First-principles data

DFT (r2SCAN) run on ScGaGeTe [P21/m], 2 + 2 superlattice finished: mean interatomic distance between scandium and its 6 nearest neighbouring atoms = 2.891 Å, mean interatomic distance between gallium and its 6 nearest neighbouring atoms = 2.867 Å
hybrid DFT (HSE06) run on ScGaNb2O8 [P2], superlattice, 1/1 stacking finished: mean interatomic distance between scandium and its 6 nearest neighbouring atoms = 2.105 Å, mean interatomic distance between gallium and its 6 nearest neighbouring atoms = 2.017 Å